the gas-phase ion-pair formation e⁻ + AsCl2(NiPr2) → AsCl(NiPr2)⁺ + Cl⁻ + e⁻ by PBE0-D3(BJ)//ωB97X-D3(BJ) (remark: not checked against measurements) → 0 K thermochemical threshold energy 6.37 eV
gas-phase reaction PH2(hmds) + e⁻ → PH2⁻ + hmds, hmds: bis(trimethylsilyl)amido by ωB97M-V//ωB97X-D3(BJ) (remark: not checked against measurements) → 0 K thermochemical threshold energy 2.21 eV
the gas-phase dissociative electron attachment e⁻ + La(OH)(OEt)2 → La(OH)(OEt)⁻ + OEt by B2GP-PLYP-D3(BJ)//ωB97X-D3(BJ) (remark: not checked against measurements; a structure keeps a stray imaginary mode) → 0 K thermochemical threshold energy 4.03 eV
gas-phase dissociative ionization e⁻ + Zr(OMe)4(OMe2) → Zr(OMe)4⁺ + Me2O + 2 e⁻ by PBE0-D3(BJ)//ωB97X-D3(BJ) (remark: not checked against measurements) → 0 K thermochemical threshold energy 9.19 eV
gas-phase ion-pair formation e⁻ + LaCl3(py) → LaCl2(py)⁺ (rearranged) + Cl⁻ + e⁻, py: pyridine by PBE0-D3(BJ)//ωB97X-D3(BJ) (remark: not checked against measurements) → 0 K thermochemical threshold energy 6.83 eV
dissociative electron capture by gaseous TaCl5(NH3) to give TaCl4(NH3) + Cl⁻ by CCSD(T)//ωB97X-D3(BJ) (remark: not checked against measurements) → 0 K thermochemical threshold energy 0.23 eV
gas-phase ion-pair formation e⁻ + ScEt2(NH2) → ScEt2⁺ (rearranged) + NH2⁻ + e⁻ by B2GP-PLYP-D3(BJ)//ωB97X-D3(BJ) (remark: not checked against measurements) → 0 K thermochemical threshold energy 9.11 eV
gas-phase dissociative ionization e⁻ + LaCl2(NEt2) → LaCl(NEt2) + Cl⁺ + 2 e⁻ by PBE0-D3(BJ)//ωB97X-D3(BJ) (remark: not checked against measurements) → 0 K thermochemical threshold energy 18.26 eV
the gas-phase dissociative ionization e⁻ + ScH(NMe2)2 → ScH(NMe2)⁺ + NMe2 + 2 e⁻ by CCSD(T)//ωB97X-D3(BJ) (remark: not checked against measurements) → 0 K thermochemical threshold energy 9.89 eV
gas-phase dissociative ionization e⁻ + Sc(tBu)Cl2 → Sc(tBu)Cl + Cl⁺ + 2 e⁻ by r²SCAN-D4//ωB97X-D3(BJ) (remark: not checked against measurements) → 0 K thermochemical threshold energy 18.42 eV
gas-phase dissociative ionization e⁻ + VEt3(OH) → VEt3 + OH⁺ + 2 e⁻ by B2GP-PLYP-D3(BJ)//ωB97X-D3(BJ) (remark: not checked against measurements) → 0 K thermochemical threshold energy 17.46 eV
the gas-phase dissociative ionization e⁻ + NbF5(NHMe2) → NbF4(NHMe2) + F⁺ + 2 e⁻ by r²SCAN-D4//ωB97X-D3(BJ) (remark: not checked against measurements) → 0 K thermochemical threshold energy 23.23 eV
the gas-phase dissociative ionization e⁻ + FeH(CO)3 → Fe(CO)3⁺ + H + 2 e⁻ by CCSD(T)//ωB97X-D3(BJ) (remark: not checked against measurements; some of this molecule's thresholds have a large triples correction) → 0 K thermochemical threshold energy 9.88 eV
the gas-phase ion-pair formation e⁻ + Cr(C2H4)(CO)4 → Cr(CO)4⁻ + C2H4⁺ + e⁻ by B2GP-PLYP-D3(BJ)//ωB97X-D3(BJ) (remark: not checked against measurements; spin-contaminated) → 0 K thermochemical threshold energy 10.12 eV
the gas-phase ion-pair formation e⁻ + La(vinyl)3 → La(vinyl)2⁺ + C2H3⁻ + e⁻ by PBE0-D3(BJ)//ωB97X-D3(BJ) (remark: not checked against measurements) → 0 K thermochemical threshold energy 7.47 eV
gas-phase ion-pair formation e⁻ + HfCl3(NMe2) → HfCl3⁻ + NMe2⁺ (rearranged) + e⁻ by CCSD(T)//ωB97X-D3(BJ) (remark: not checked against measurements) → 0 K thermochemical threshold energy 8.56 eV